DFT results

formula; space group; system; experimental value; theory; remark; result
Br4Mo; C2/m, no. 12; -; -; r2SCAN; -; largest local magnetic moment (spin contribution) 0.826 Bohr magnetons
InAl2P2Sb; P3m1; (11-20) surface, 8.1 Å film; -; HSE06; -; computed lowest direct band-gap energy E_dir 1.678 eV
InGaAsSb; P3m1; (11-20) surface, 6.5 Å film; -; MACE-MPA-0 (machine-learned potential); -; surface energy σ 0.40 J/m²
Hf5MoRu4; P4/mmm; (110) surface, 9.1 Å film; -; HISS; -; electron work function 4.47 eV
BaCuInMg2; Fmm2, no. 42; -; -; r2SCAN; doubtful: the cell's symmetry or starting geometry may have kept it from a lower structure; density of states within about 0.4 eV of the Fermi energy 0.704 states/eV per atom
Nb4RuV; P4/mmm, no. 123; -; -; HSE06; -; computed E_gap 0.00 eV
CoCrTi2; Fm-3m, no. 225; -; -; PBEsol; -; magnetization M 0.14 μ_B/atom
InPtRhSc; I-4m2, no. 119; (100)-oriented surface, 8.5 Å film; -; HSE12s; -; density of states within about 0.2 eV of the Fermi energy 0.329 states/eV per atom
BNi3; Cmcm, no. 63; -; -; SevenNet-l3i5 (machine-learned potential); -; "isotropic shear modulus μ (Hill approximation) 75.37 GPa; E_Hill 203.1 GPa; Poisson's ratio (Voigt–Reuss–Hill average) 0.347; polycrystalline longitudinal elastic wave velocity v_l 6.225 km/s; shear sound speed (polycrystalline) 3.011 km/s; θ_D from the mean sound velocity 478.6 K"
CsCdAs; P4/nmm; (100) surface, 6.9 Å film; -; LDA; -; electron affinity 2.71 eV
Pt3Se10Zr2; C2/m, no. 12; atomically thin sheet, 2 layers; -; LDA; -; direction-averaged hole mass m_h (harmonic mean) 2.362 m_0
Cu2GeNi2SiZn4; P2/m, no. 10; -; -; MACE-MPA-0 (machine-learned potential); -; formation enthalpy -0.14 eV/atom
Bi4OS3Te2; C222, no. 21; -; -; HSE06; -; computed E_gap 0.00 eV
Al2CoFe4; R-3m, no. 166; -; -; SevenNet-0 (machine-learned potential); -; "C44 51.65 GPa; Poisson's ratio (Voigt–Reuss–Hill average) 0.314; polycrystalline longitudinal elastic wave velocity v_l 5.810 km/s; shear sound speed (polycrystalline) 3.024 km/s; θ_D from the mean sound velocity 443.9 K"
Ti5Ge3; P63/mcm; W substituting for Ti (8-fold site), 1 in 20; -; PBEsol; -; density of states within about 0.4 eV of the Fermi energy 0.746 states/eV per atom
CuCrSnSe4; Imma; -; -; PBEsol+DMFT; -; "largest persistent d-electron local moment in the paramagnet 3.303 Bohr magnetons; largest instantaneous d-shell magnetic moment 3.513 Bohr magnetons"
CuInS2; Pna21, no. 33; (010)-oriented surface, 11.6 Å film; bulk CuInS2 (chalcopyrite, I-42d): band gap 1.55 eV (direct); HISS; -; computed E_gap 2.27 eV
ordered HgSe0.75S0.25; Pm, no. 6; -; -; rev-vdW-DF2; -; electron effective mass m* 0.29 m_0
Bi2Pd3S2; I213, no. 199; neutral native Pd interstitial (Pd_i), 28-atom cell, from the pure elements; -; vdW-DF2; doubtful: it includes the strain energy of another functional's geometry; defect formation energy 1.91 eV
AsSb2Sn3; I4/mmm, no. 139; (110)-oriented surface, 12.0 Å film; -; LDA; doubtful: it includes the strain energy of another functional's geometry; surface energy σ 0.45 J/m²
AgCuHf2Mg2Zn2; P-4m2, no. 115; -; -; r²SCAN-L; doubtful; density of states within about 0.4 eV of the Fermi energy 0.371 states/eV per atom
Co5Cu2; P3m1, no. 156; Co-site Ni (Ni_Co) (site 5 of 10), 10% Ni; -; HSE06; doubtful: the cells may be in different spin or electronic states, so their differences needn't come from the stated change; "density of states within about 0.4 eV of the Fermi energy 0.332 states/eV per atom; spin polarization near the Fermi level -35.28 %; total spin moment per cell 17.68 Bohr magnetons; largest local magnetic moment (spin contribution) 2.088 Bohr magnetons"
Co3FeGe; Cmcm, no. 63; -; -; PBEsol; -; average volume per atom 11.1 Å3/atom
Mg2NSc6; Fm-3m, no. 225; (111)-oriented surface, 5.2 Å film; -; PBEsol; -; electron work function 3.88 eV